Compound & Case & Method & Remark & Ga 1s BE shift (initial state only) vs. mean Ga BE of the defect-free film [eV] & Ga 1s binding energy shift in the initial-state approximation, relative to the same atom without the defect [eV] \\
\hline
a-InGaZnO4 at a low density of 5.53 g/cm³ & Ga atom (bonded to 4 O; 3.36 Å from the defect) at an O vacancy (charge 0; the missing O was bonded to 2 In and 2 Ga; nearest metals Ga at 1.8 Å, In at 1.9 Å, Ga at 2.4 Å, In at 2.6 Å and Ga at 3.4 Å) & r2SCAN meta-GGA & not checked against measurements; a learned potential made the glass; with the core hole its sign may differ & -0.15 & -0.04 \\